Calculated properties

CaAgAs (space group P4/nmm); r2SCAN shifted to the HSE06 gap; refractive index at 589 nm (across c) 3.57; refractive index at 589 nm (along c) 4.55
Cs6PbBr8 (space group R-3); r2SCAN+rVV10 shifted to the HSE06 gap; refractive index at 589 nm (across c) 1.80; refractive index at 589 nm (along c) 1.79